Calculated properties

| Crystal | Symmetry | System | Method | Remark | Highest stable charge [e] |
|---|---|---|---|---|---|
| ordered ZnSe0.25S0.75 | P-43m, cubic | interstitial Fe (Fe_i), chemically ordered alloy | r2SCAN with HSE06 band edges | a lower state may be missing; a further charge may be stable; a charge may not be stable | 3 |